rhombohedral TiCrCN in R3m, No. 160 / r2SCAN meta-GGA (remark: not the ground state) / electronic density of states near the Fermi level (within about 0.4 eV) 0.338 states/eV per atom / electron spin polarization in an energy window around EF 37.95 % / largest single-site spin moment (m_max) 2.555 Bohr magnetons
orthorhombic Ge2NI in Pmn21, No. 31 / DFT (PBE) / average electron effective mass 0.34 m_e
Ag2NiSn in Pmn21, (100) surface, 4.6 Å film / r2SCAN meta-GGA / electronic density of states near the Fermi level (within about 0.2 eV) 0.532 states/eV per atom
rhombohedral Be2Ir4GaAl in R-3m, No. 166, point defect v(Ir) (q = 0) (next to 1 Al, 4 Be and 3 Ga), supercell of 32 atoms / r2SCAN meta-GGA / electronic density of states near the Fermi level (within about 0.4 eV) 0.309 states/eV per atom
monoclinic GeSi2 in C2/m, No. 12, point defect Ge(Si) (q = 0) (next to 2 Ge and 2 Si), biaxially strained by -3% in the (001) plane ({311} in cubic notation), cell of 36 atoms, germanium-rich conditions / DFT-LDA / formation enthalpy 0.07 eV
trigonal In2PSb in P3m1, No. 156, (11-20) face, film 6.7 angstroms in thickness / WC (remark: doubtful: it includes the strain energy of another functional's geometry) / surface energy γ 0.46 J/m²
trigonal CoNi2 in P-3m1, No. 164 / DFT (PBEsol) / electronic density of states near the Fermi level (within about 0.2 eV) 1.174 states/eV per atom / ⟨vF⟩ 3.118 10⁵ m/s / electron spin polarization in an energy window around EF -73.06 % / largest single-site spin moment (m_max) 1.713 Bohr magnetons
hexagonal In2GaAlO6 in P-6m2, No. 187, point defect v(O) (q = 0) (next to 3 Al), supercell of 30 atoms / HSE06@PBE / computed maximum bandgap in the neighbourhood of the Fermi energy 2.039 eV / computed highest occupied to lowest unoccupied eigenvalue gap 0.857 eV
orthorhombic Mg3ZnS3O in Amm2, No. 38, point defect v(Mg) (q = 0) (next to 2 O), 32-atom supercell, elemental reference states / r2SCAN meta-GGA / formation enthalpy 5.79 eV
monoclinic MoReS4 in C2/m, No. 12, two-dimensional crystal, 2L / DFT-LDA / electronic density of states near the Fermi level (within about 0.2 eV) 0.458 states/eV per atom
Ba2SnPbZr4O12 in Amm2 / HSE06 hybrid DFT / computed band-gap energy 3.97 eV
Mg3Au in P63/mmc, (0001) surface, 12.8 Å film / EAM (force field) / surface energy γ 0.36 J/m²